Ga2NdSb (P4/mmm) by PBEsol => formation energy from the elements -0.62 eV per atom
Al3Ru4Nb (P4/mmm) by HSE06 => mean density of states in a window of roughly ±0.4 eV centred on E_F 0.382 states/eV per atom
C10H5Cl2NO2 (P-1), at 2 GPa by evGW0@r2SCAN => calculated E_g 5.04 eV
C4H8N10O8 (P-1), +0.8% biaxial strain in the (010) plane by HSE06+D3(BJ) => calculated minimum direct band gap 3.802 eV
CH2ClI (Pna21) by rVV10 => average electron effective mass 1.21 m_e
Ag3Ca2BaO6 (C2/m), on the lattice of BaSr2Ag3O6 by r2SCAN => average distance from each atom to its closest neighbor 2.219 Å, average distance from the Ca site to its 8 nearest neighbors 2.698 Å
C4Cl3CoO4Si (R3) by HSE06+D3 (remark: without LO-TO splitting) => highest-frequency Γ mode without LO–TO splitting 2224 cm^-1
α-silver gallium oxide, -0.8% uniaxial strain along [0001] by LAK => reciprocal of the direction-averaged inverse hole effective mass 0.962 m_e, elastic strain energy 0.919 meV per atom, uniaxial stress (+ tensile, − compressive) -2.633 GPa
Ga2Al6N6AsP (Cm) by PBEsol => volume per atom 12.9 Å3/atom
C8H6I4 (P-1) by LDA (remark: doubtful) => average electron effective mass 4.96 m_e
AuIrMo (P21/m) by PBEsol => formation energy from the elements 0.02 eV per atom
Cu2Ni7 (P-62m) by EAM (force field) => minimum optical phonon frequency ω_min at the Γ point (imaginary modes negative) 57.43 cm^-1
Ga2NiCo (P4mm) by HSE06 => calculated E_g 0.00 eV
TiBa6O8 (Fm-3m) by r2SCAN => calculated minimum direct band gap 2.403 eV
RhFeZr2 (Cmmm) by r2SCAN => formation energy from the elements -0.48 eV per atom
AgLi3Sr4Te4F4 (I-42m), -3% uniaxial strain along [110], other dimensions held by CAM-B3LYP => calculated E_g 6.09 eV
VWTa2Te8 (P3m1), +1.6% biaxial strain in the (0001) plane, other dimensions held by HSE06 => maximum atom-resolved spin moment 1.499 Bohr magnetons
NiV (I41/amd) by RPA@PBEsol (remark: doubtful: it includes the strain energy of another functional's geometry) => formation energy from the elements -0.06 eV per atom
Ca7As3O2 (I4/mmm) by MACE-MPA-0 (machine-learned potential) => volume per atom 22.3 Å3/atom
rock-salt YAs (Fm-3m) by r2SCAN (remark: without LO-TO splitting) => highest-frequency Γ mode without LO–TO splitting 176 cm^-1
Sc3O4Br (P4/mmm) by PBEsol => minimum optical phonon frequency ω_min at the Γ point (imaginary modes negative) -58.51 cm^-1, average high-frequency dielectric constant 5.112, zero-frequency electronic refractive index (directional average) 2.261
C7BrF4N (Pna21), at 4 GPa by revM11 => calculated E_g 8.98 eV
Sn3Ge2Si7 (Cm), -1.2% uniaxial strain along [001] by GFN1-xTB (tight binding) => elastic strain energy 0.406 meV per atom, uniaxial stress (+ tensile, − compressive) -0.651 GPa
Ti4GaC3 (P63/mmc), -1% biaxial strain in the (0001) plane by PET-OMAD-S (machine-learned potential) => volume per atom 11.5 Å3/atom